Computed values

We ran PBE+D3(BJ) on a two-dimensional crystal of ScSbSe2Te (R3m) (3 ML) and found that its cleavage energy Ecl is 0.5 J/m².

When a (111) surface slab of intermetallic MnNi3 (approximately 8 Å thick, with Co on the outermost Ni sites) is calculated with DFT (PBEsol), the workfunction is 5.1 eV.

When a neutral interstitial H atom in Si2CGe (P3m1) (32 atoms/cell) is calculated with RPBE, the D(E) averaged from about 0.4 eV below to about 0.4 eV above EF is 0.147 states/eV per atom.

In experiments on undoped SiO2 (phase not stated), the band gap is 8.6 eV (bulk). We ran DFT (PBEsol) on a neutral Si vacancy in α-cristobalite SiO2 (P41212) (24-atom cell) and found that its computed maximum bandgap in the neighbourhood of the Fermi energy is 3.811 eV and its computed gap between the highest occupied and lowest unoccupied levels is 0.909 eV.